Calculated properties

VTiGe2(100) surface (No. 44), 4.8 Å film by GGA-PBEsol => mean distance to the closest neighbouring atom 2.487 Å, height difference between the highest and lowest nuclei in the film 3.178 Å, minimum atomic pair distance r_min 2.299 Å
Zr2CN (No. 166), B_C, 25% B by r²SCAN => density of states N(E) averaged over approximately EF ± 0.4 eV 0.228 states/eV per atom